* TiTa4 (No. 166): r2SCAN (remark: the magnetic order is undecided) largest local moment 0.33 μB, magnetization 0.06 T, magnitude of the spin polarization at the Fermi level 4 %, lowest energy among non-FM spin configurations, referenced to FM 3 meV per magnetic atom
* (001)-oriented post-perovskite CaPtO3 surface: r2SCAN surface energy per unit area 1.74 J/m²